DFT results

Formula, Symmetry, System, Theory, Result, experiment
CdO, Fm-3m, "(110) surface, 8.5 Å film", DFT-LDA, surface formation energy 1.80 J m-2, "CdO (Fm-3m): mean surface energy = 0.5 J/m² (rough surface enthalpy from heat of dissolution of powder, heat of solution calorimetry)"
ordered PtS₀.₅Se₁.₅, #156, "Cl_S, 1-in-4 replacement", PBE+D3(BJ), substitution energy 0.52 eV, -